DFT results

MoO adsorbed on Mo(321) with an Si precoverage of 16.2 nm⁻², 1.11 nm² cell by optB88-vdW//rev-vdW-DF2 (remark: the same calculation in rev-vdW-DF2 missed its lab check on clean surfaces) -> formation energy (against Mo(s), H2O(g) and H2(g)) -0.87 eV, change in adsorption energy from the clean surface (positive if weaker) 0.71 eV
OC(O)CC(O)CFO/Cu(111) adsorption system by rev-vdW-DF2 (remark: this method missed its lab check; some starts fell apart, so it may be short-lived) -> formation energy (against H2O(g), CH4(g), HF(g) and H2(g)) 8.30 eV
a-In-Ga-Zn-O (In:Ga:Zn = 2:3:1) containing an F_i defect, mean over sites, Fermi level at the conduction band minimum, against ½F2 by HSE06 (remark: a learned potential made the glass; not checked against measurements) -> formation energy (charge -1) -3.16 eV
CHCHCCHCHC/W(110) adsorption system by RPBE//rev-vdW-DF2 (remark: the same calculation in rev-vdW-DF2 missed its lab check) -> formation energy (against CH4(g) and H2(g)) 5.78 eV
F on O's site in amorphous In-Ga-Zn oxide (In:Ga:Zn = 2:1:2), at an O site originally bonded to Zn at 2.01 Å, In at 2.08 Å, In at 2.19 Å, In at 2.24 Å, Fermi level at the conduction band minimum, against ½F2 and ½O2 by DD-PBE0 (remark: a learned potential made the glass; not checked against measurements; one site in one model) -> formation energy (charge +1) -0.21 eV
AlH(Me-amd)(ads) on Ir(111), Me-amd: N,N'-dimethylacetamidinate by RPBE//rev-vdW-DF2 (remark: the same calculation in rev-vdW-DF2 missed its lab check; a bond is so stretched that an adsorbate may be little more than its pieces) -> formation energy (against Al(s), CH4(g), NH3(g) and H2(g)) 2.24 eV
Ti(CH3)Cl adsorbed on Al-terminated γ-TiAl(110) by r²SCAN+rVV10//rev-vdW-DF2 (remark: the same calculation in rev-vdW-DF2 missed its lab check; the energy of spin polarization is rev-vdW-DF2's; the slab's lower magnetic state isn't used) -> formation energy (against Ti(s), CH4(g), HCl(g) and H2(g)) -2.00 eV
CH₃N(CH)CH₂ on Al/Ir-terminated IrAl(110) by optB88-vdW//rev-vdW-DF2 (remark: the same calculation in rev-vdW-DF2 missed its lab check) -> formation energy (against CH4(g), NH3(g) and H2(g)) 2.42 eV
SiCH2CHCH2 adsorbed on Si-terminated NiSi2(111) by rev-vdW-DF2 (remark: this method missed its lab check) -> formation energy (against CH4(g), SiH4(g) and H2(g)) 2.12 eV
SiH₂Br* on tetragonal MoSi₂(110) (Mo/Si termination) by RPBE//rev-vdW-DF2 (remark: the same calculation in rev-vdW-DF2 missed its lab check; some starts fell apart, so it may be short-lived) -> formation energy (against SiH4(g), HBr(g) and H2(g)) -1.34 eV
SiClI₂ adsorbed on the Si-terminated NbSi₂(101̄2) surface by r²SCAN+rVV10//rev-vdW-DF2 (remark: the same calculation in rev-vdW-DF2 missed its lab check) -> formation energy (against HCl(g), SiH4(g), HI(g) and H2(g)) -3.53 eV
F_O defect in a-In-Zn-O (In/Zn = 1/3), mean over sites, Fermi level at the conduction band minimum, against ½F2 and ½O2 by HSE06 (remark: a learned potential made the glass; not checked against measurements; some sites trap no further electrons) -> formation energy (charge +1) -1.10 eV
RuH2(PF3)3 adsorbed on Ru(0001) precovered with 5.7 CO per nm², 1.59 nm² cell by RPBE//rev-vdW-DF2 (remark: the same calculation in rev-vdW-DF2 missed its lab check on clean surfaces) -> formation energy (against Ru(s), HF(g), PH3(g) and H2(g)) -4.29 eV
atomic Al adsorbed on Al/Sc-terminated Al3Sc(111) precovered with 16.4 Al per nm², 1.16 nm² cell by RPBE//rev-vdW-DF2 (remark: the same calculation in rev-vdW-DF2 missed its lab check on clean surfaces; the surface itself rearranges; the layer rearranges into a lower form than its reference; an adsorbed state may be short-lived) -> formation energy (against Al(s)) 0.27 eV, change in adsorption energy from the clean surface (positive if weaker) 0.17 eV
Ti(CH₃C(CH₃)O) on the Al-terminated Al₃Ti(110) surface by r²SCAN+rVV10//rev-vdW-DF2 (remark: the same calculation in rev-vdW-DF2 missed its lab check; may include the slab's own magnetism) -> formation energy (against Ti(s), CH4(g), H2O(g) and H2(g)) 1.42 eV
amorphous gallium zinc oxide (Ga:Zn = 1:1 in atomic ratio) with interstitial fluorine, at a site where it rests at charge -1 as a fluoride ion, with F bonded to Zn at 2.03 Å, Zn at 2.05 Å, Fermi level at the conduction band minimum, against ½F2 by r²SCAN (remark: a learned potential made the glass; not checked against measurements; one site in one model) -> formation energy (charge -1) -3.52 eV